Computed values

Sr3Zn3Al8 [Immm, #71] was studied in DFT (r2SCAN), where its average Bader charge of Sr equals 1.26 e, its average Bader charge of Zn equals -0.73 e and its average Bader charge of Al equals -0.20 e.
Within DFT (r2SCAN), La4Zn2In [R-3m] is found to have an average Bader charge of La of 0.93 e, an average Bader charge of Zn of -1.33 e and an average Bader charge of In of -1.07 e.